First-principles data

With RPBE, we obtain for Mo transport along the Σ11 (113)/[11̄0] symmetric tilt grain boundary in face-centred cubic Ir (remark: the same calculation in r2SCAN missed its lab check) a segregation energy, E_seg, with respect to the most stable bulk site in Ir (negative for attraction) of -0.04 eV.